First-principles data

rearranged form of bare monoclinic HfO2(001), 1.05 nm² slab cell by HSE06//r2SCAN+rVV10 -> VBM of the upper half of the slab vs. vacuum -8.83 eV, E_CBM − E_vac for the slab's top half -2.92 eV